rhombohedral LaAlO3 (space group R-3c), Rh on Al's site by DFT-HSE06 -> shortest Rh–O separation, defect charge +2 1.88 Å, displacement of Rh from the lattice site in charge state +2 0.00 Å, shortest Rh–O separation, defect charge +1 1.94 Å, displacement of Rh from the lattice site in charge state +1 0.00 Å, shortest Rh–O separation, defect charge 0 2.00 Å, displacement of Rh from the lattice site in charge state 0 0.00 Å